{"formula": "NaH (sodium hydride)", "sg": "Fm-3m", "case": "+1% (001) biaxial strain", "xc": "HSE06@PBE", "calculated electronic band gap [eV]": 4.81}
{"formula": "CsLuC2O6", "sg": "C2/c", "case": "+1% uniaxial strain parallel to [100]", "xc": "DFT (PBEsol)", "E(ε) − E(0) [meV/atom]": 0.079, "σ_uniaxial (tensile > 0) [GPa]": 0.354}
{"formula": "magnesium nickel silver germanide (MgNi2AgGe2)", "sg": "Pmn2_1", "case": "sheared by +2.25% between the [100] and [010] axes", "xc": "DFT (PBE)", "calculated electronic band gap [eV]": 0.00}
{"formula": "intermetallic RuNiAl2", "sg": "P4/mmm", "xc": "DFT (PBE)", "cell volume per atom [Å³/atom]": 12.9}